Simulation summary

formula; space group; system; method; remark; result
pristine iridium (111) substrate; -; "surface Ir atom (bonded to 9 Ir, and to C of the adsorbate; 0.2 Å above the adsorbate-free surface's top heavy atom) beside intact adsorbed MgCp2, adsorbate coverage of 0.98 per nm²"; r2SCAN on r2SCAN+rVV10 geometries; partly dissociated, with a bond stretched by over 18%; "Bader charge of Ir (ground state) 0.01 e; Bader charge of Ir (with the core hole, counting its charge) -0.14 e"
beta-Si3N4; P63/m; Ir on Si's site, charge +1, atom: Ir with 4 N at 1.84 to 1.98 Å, part of the defect; r2SCAN; -; Bader charge of Ir (ground state) 1.33 e
Ir atom dissolved interstitially in amorphous SiO2; -; total cell charge 0, mean over cells of the lowest-energy site; r2SCAN; a learned potential made the glass; "Bader charge of Ir -0.13 e; net spin moment 1 μB"
substitutional iridium on an tantalum site in a-TaN; -; sample mean, one value per site; r2SCAN; a learned potential made the glass; "Bader charge of Ir 0.00 e; Bader volume of Ir 17.2 Å³; magnetic moment of Ir 0.0 μB; distance from Ir to its nearest atom 2.10 Å"
Ir atom dissolved interstitially in amorphous Ta36Si14N50; -; starting positions at the largest voids, after relaxation, mean over sites; r2SCAN; a learned potential made the glass; "Bader charge of Ir (at the easiest hop's saddle) -0.95 e; Bader volume of Ir (at the easiest hop's saddle) 21.1 Å³; magnetic moment of Ir (at the easiest hop's saddle) 0.0 μB; distance from Ir to its nearest atom (at the easiest hop's saddle) 2.12 Å"